Crystal, Symmetry, Case, Functional, Result
A15 tungsten, -, "Pb_{W} (12-fold site), site fraction 1/32", HISS, density of states within about 0.4 eV of the Fermi level 0.381 states/eV per atom
ZnCuAs, F-43m, -, r²SCAN+SOC, density of states within about 0.4 eV of the Fermi level 0.216 states/eV per atom
Pt7Cr, P-1, -, GGA-PBEsol, density of states within about 0.4 eV of the Fermi level 1.218 states/eV per atom; spin polarisation near the Fermi level 27.40 %; largest spin moment on one atom 2.060 μB
V5B2Ge, I4/mcm, "neutral v_{V} (14-fold site), 32-site supercell", SOGGA11, density of states within about 0.4 eV of the Fermi level 0.545 states/eV per atom